DFT results

A (01-14) slab of Ga2 Sc3 Zn1 [P-3m1, #164] was studied in r2SCAN, where its surface energy equals 1.35 J/m2.
A (2 0 1) slab of ullmannite-type NiSbSe (treated as non-magnetic) was studied in r2SCAN, where its surface energy equals 0.60 J/m2.